First-principles data

* monoclinic Au4 Ga2 Sr3 [C2/m]: r2SCAN meta-GGA distance between the nearest gold and gallium atoms 2.60 Å, distance between the nearest strontium and gold atoms 3.17 Å